Calculated properties

CaNaP (P$\bar{6}$2m); HSE06; calculated direct gap E$_g$^dir: 2.05 eV
Ta$_8$Ti(301) (I4/mmm); r2SCAN; surface energy per unit area: 2.46 J/m^2
Ti$_6$CN$_2$ (P4$_2$/mnm); derived from r2SCAN and from the RPA on formation and cohesion (on r2SCAN's orbitals); RPA–DFT formation energy discrepancy: 0.119 eV per atom
chalcopyrite MgSiAs$_2$; derived from r2SCAN and from AFQMC on cohesion (with the RPA's size correction); AFQMC cohesive energy density: 0.148 eV/Å³